crystal	system	functional	shortest Hf–O(ligand) bond length [Å]	longest bond length from Hf to the ligand's O [Å]	d(Hf–OH) [Å]	shortest Hf–O(water) distance [Å]	longest Hf–O(aqua) distance [Å]
Hf(O$_2$)(OH)$_3$(H$_2$O)$_2$⁻ (aq)	distorted pentagonal bipyramidal, singlet, ligand bound by 2 O; ligand, in any protonation state: peroxide	B3LYP-D4/C-PCM with no outer waters	2.066	2.079	2.081	2.391	2.412